* Na2BaSrP2 (P-4m2, no. 115): GGA-PBEsol hole eff. mass (directional harmonic avg.) 1.106 mₑ, VRH shear modulus G 14.90 GPa, Hill-averaged Young's modulus 38.81 GPa, second-order elastic constant C11 52.87 GPa, second-order elastic constant C12 27.98 GPa
* NaSnCl3 (R3c, no. 161): vdW-DF hole eff. mass (directional harmonic avg.) 1.099 mₑ
* ZnGa2STeSe2 (P1, no. 1): GGA-PBEsol hole eff. mass (directional harmonic avg.) 0.273 mₑ, VRH shear modulus G 24.99 GPa, Hill-averaged Young's modulus 62.36 GPa, highest Γ-point phonon frequency of the simulation cell 321.5 1/cm, excess enthalpy over a mechanical mixture of P1 ZnGa2SSe3 and P1 ZnGa2STe3 6.594 meV per atom, Poisson's ratio (Voigt–Reuss–Hill average) 0.248
* LuRhH6 (R-3m, no. 166): PBEsol+SOC hole eff. mass (directional harmonic avg.) 0.200 mₑ
* LiCuIn2Se4 (I-42m): GGA-PBEsol (remark: doubtful: the gap is so narrow that the bands may be inverted) hole eff. mass (directional harmonic avg.) 0.195 mₑ
* Fr2NbSeI3Cl2 (Cm, no. 8): r²SCAN hole eff. mass (directional harmonic avg.) 0.777 mₑ, highest Γ-point phonon frequency of the simulation cell 341.3 1/cm, excess enthalpy over a mechanical mixture of I4mm Fr2NbSeCl5 and I4mm Fr2NbSeI5 17.60 meV per atom
* MgCaSe2 (R3m): GAM hole eff. mass (directional harmonic avg.) 1.299 mₑ, VRH shear modulus G 8.10 GPa, Hill-averaged Young's modulus 22.53 GPa, second-order elastic constant C11 50.09 GPa, second-order elastic constant C12 24.61 GPa
* Ba2Sr4ZrO8 (I4/mmm, no. 139): r²SCAN+D3(BJ) hole eff. mass (directional harmonic avg.) 0.857 mₑ, highest Γ-point phonon frequency of the simulation cell 567.3 1/cm, excess enthalpy over a mechanical mixture of Fm-3m Sr6ZrO8 and Fm-3m Ba6ZrO8 37.24 meV per atom
* BaSrTe2O8 (R-3, no. 148): r²SCAN (remark: doubtful) hole eff. mass (directional harmonic avg.) 3.326 mₑ
* CsTl2I3 (P-3m1, no. 164): WC hole eff. mass (directional harmonic avg.) 0.980 mₑ, VRH shear modulus G 6.07 GPa, Hill-averaged Young's modulus 16.06 GPa, second-order elastic constant C11 22.94 GPa, second-order elastic constant C12 8.27 GPa
* Sc2Sn2O7 (C2/m, no. 12): r²SCAN (remark: doubtful) hole eff. mass (directional harmonic avg.) 2.379 mₑ
* Cs4MoWO4S4 (C2, no. 5): r²SCAN (remark: doubtful) hole eff. mass (directional harmonic avg.) 2.628 mₑ
* RbNaCdO2 (C2/m, no. 12): GGA-PBEsol (remark: doubtful) hole eff. mass (directional harmonic avg.) 2.538 mₑ
* Al5P3AsSb (R3m, no. 160): r²SCAN hole eff. mass (directional harmonic avg.) 0.294 mₑ
* RbLi2As (R-3m, no. 166): GGA-PBEsol hole eff. mass (directional harmonic avg.) 0.292 mₑ, VRH shear modulus G 14.56 GPa, Hill-averaged Young's modulus 35.37 GPa, second-order elastic constant C11 71.61 GPa, second-order elastic constant C12 10.62 GPa
* AlGaV2O8 (Cm, no. 8): r²SCAN (remark: doubtful: two programs disagree under PBEsol) hole eff. mass (directional harmonic avg.) 2.397 mₑ
* Al3InSi2O10 (Pnn2): GGA-PBEsol (remark: doubtful) hole eff. mass (directional harmonic avg.) 3.215 mₑ
* Ba2AuP (Fm-3m, no. 225): GGA-PBEsol hole eff. mass (directional harmonic avg.) 0.214 mₑ, VRH shear modulus G 24.99 GPa, Hill-averaged Young's modulus 62.96 GPa, second-order elastic constant C11 83.78 GPa, second-order elastic constant C12 23.67 GPa
* In2GaAl3Sb6 (C222, no. 21): BEEF-vdW hole eff. mass (directional harmonic avg.) 0.094 mₑ
* Mg4Bi2AsPO12 (Amm2, no. 38): LDA (remark: doubtful) hole eff. mass (directional harmonic avg.) 2.214 mₑ
* Na4KH5 (R-3m, no. 166): GGA-PBEsol hole eff. mass (directional harmonic avg.) 1.744 mₑ, VRH shear modulus G 16.79 GPa, Hill-averaged Young's modulus 39.86 GPa, second-order elastic constant C11 42.24 GPa, second-order elastic constant C12 11.33 GPa
* KZnSO4F (C2/c, no. 15): r²SCAN (remark: doubtful) hole eff. mass (directional harmonic avg.) 3.335 mₑ
* Sc2S2Se (Immm): TASK (remark: doubtful) hole eff. mass (directional harmonic avg.) 0.385 mₑ
* LiLa2AuO2Te2 (P-4m2, no. 115): MS-B86bl hole eff. mass (directional harmonic avg.) 0.394 mₑ
* AgCuIn2Se3S (P1, no. 1): HSE06 hole eff. mass (directional harmonic avg.) 0.302 mₑ, excess enthalpy over a mechanical mixture of I-4 AgCuIn2Se4 and I-4 AgCuIn2S4 2.250 meV per atom
* pseudocubic Si3P4 (P-43m, no. 215): GGA-PBEsol (remark: doubtful: the gap is so narrow that the bands may be inverted) hole eff. mass (directional harmonic avg.) 0.291 mₑ
* NaLi2N9 (C2/m, no. 12): GGA-PBEsol (remark: doubtful) hole eff. mass (directional harmonic avg.) 2.081 mₑ
* AlAsO4 (F-43m, no. 216): r²SCAN (remark: doubtful) hole eff. mass (directional harmonic avg.) 1.784 mₑ
* PtTeF2 (P21/m): SCAN+rVV10 hole eff. mass (directional harmonic avg.) 0.724 mₑ
* LaCu2BiO2S2 (P4mm): HSE06 (remark: doubtful) hole eff. mass (directional harmonic avg.) 1.406 mₑ
* LaIn2O4I (P4/mmm): r²SCAN+D3(BJ)-ATM hole eff. mass (directional harmonic avg.) 0.760 mₑ
* Al2CO (I-42d, no. 122): GGA-PBEsol hole eff. mass (directional harmonic avg.) 1.274 mₑ, VRH shear modulus G 77.97 GPa, Hill-averaged Young's modulus 201.2 GPa, relative energy vs. the R-3m polymorph 42.90 meV per atom, Poisson's ratio (Voigt–Reuss–Hill average) 0.290